DFT results

| Crystal | Space group | Functional | Result |
|---|---|---|---|
| Zr₁₁Fe₄Zn₉ intermetallic | Cmmm, #65 | DFT-r2SCAN | main component V_zz of the EFG tensor at Fe 2.58 ×10²¹ V/m²; EFG asymmetry parameter η at the Fe site 0.08 |
| Sr₇Y₆SeF₃₀ | R3̄, #148 | DFT-r2SCAN | main component V_zz of the EFG tensor at Y 5.05 ×10²¹ V/m²; EFG asymmetry parameter η at the Y site 0.30; main component V_zz of the EFG tensor at Se 2.81 ×10²¹ V/m²; EFG asymmetry parameter η at the Se site 0.00 |
| Ag5In2Cl12 | C2/m | r2SCAN+rVV10 | main component V_zz of the EFG tensor at In -7.00 ×10²¹ V/m²; EFG asymmetry parameter η at the In site 0.23; magnitude of the In quadrupole coupling constant 131 MHz; max. NQR freq. (In) 21.7 MHz |
| LaRh₂Sn intermetallic | R3̄m, #166 | DFT-r2SCAN | main component V_zz of the EFG tensor at Sn 17.3 ×10²¹ V/m²; EFG asymmetry parameter η at the Sn site 0.00 |
| Cs₂KPb₂Cl₇ (cesium potassium lead chloride) | I4/mmm, #139 | r2SCAN+rVV10 | main component V_zz of the EFG tensor at Cs -4.57 ×10²¹ V/m²; EFG asymmetry parameter η at the Cs site 0.00; magnitude of the Cs quadrupole coupling constant 0.379 MHz; max. NQR freq. (Cs) 0.081 MHz; main component V_zz of the EFG tensor at K 0.26 ×10²¹ V/m²; EFG asymmetry parameter η at the K site 0.00 |
| NiSnSbO₆ | C2/c, #15 | r2SCAN+U | main component V_zz of the EFG tensor at Sb -7.18 ×10²¹ V/m²; EFG asymmetry parameter η at the Sb site 0.90; magnitude of the Sb quadrupole coupling constant 94.3 MHz; max. NQR freq. (Sb) 25.4 MHz |
| La4PdTe3 | P2/c | r2SCAN+rVV10 | main component V_zz of the EFG tensor at Pd 12.7 ×10²¹ V/m²; EFG asymmetry parameter η at the Pd site 0.06; magnitude of the Pd quadrupole coupling constant 203 MHz; max. NQR freq. (Pd) 60.8 MHz |
| Rb₂LiLuSb₂ (rubidium lithium lutetium antimonide) | Ibam, #72 | r2SCAN+rVV10 | main component V_zz of the EFG tensor at Rb -0.86 ×10²¹ V/m²; EFG asymmetry parameter η at the Rb site 0.47; magnitude of the Rb quadrupole coupling constant 2.79 MHz; max. NQR freq. (Rb) 1.44 MHz; main component V_zz of the EFG tensor at Li 0.066 ×10²¹ V/m²; EFG asymmetry parameter η at the Li site 0.66 |
| Rh₂InGe (rhodium indium germanide) | Pmmn, #59 | DFT-r2SCAN | main component V_zz of the EFG tensor at Rh -7.77 ×10²¹ V/m²; EFG asymmetry parameter η at the Rh site 0.99; main component V_zz of the EFG tensor at In -10.5 ×10²¹ V/m²; EFG asymmetry parameter η at the In site 0.17; magnitude of the In quadrupole coupling constant 196 MHz; max. NQR freq. (In) 32.7 MHz |
| BaCu₅ZnP₂ (barium copper zinc phosphide) | P4/mmm, #123 | DFT-r2SCAN | main component V_zz of the EFG tensor at Ba -6.11 ×10²¹ V/m²; EFG asymmetry parameter η at the Ba site 0.00; magnitude of the Ba quadrupole coupling constant 34.9 MHz; max. NQR freq. (Ba) 17.4 MHz; main component V_zz of the EFG tensor at Zn 1.27 ×10²¹ V/m²; EFG asymmetry parameter η at the Zn site 0.00 |
| Ge5TeSe4 | C2/m | DFT-r2SCAN | main component V_zz of the EFG tensor at Te -4.72 ×10²¹ V/m²; EFG asymmetry parameter η at the Te site 0.94 |
| Sr₂YMnS₅ (strontium yttrium manganese sulfide) | Cmc2₁, #36 | DFT-r2SCAN | main component V_zz of the EFG tensor at Y 2.24 ×10²¹ V/m²; EFG asymmetry parameter η at the Y site 0.01; main component V_zz of the EFG tensor at Mn 7.56 ×10²¹ V/m²; EFG asymmetry parameter η at the Mn site 0.63; magnitude of the Mn quadrupole coupling constant 60.3 MHz; max. NQR freq. (Mn) 17.0 MHz |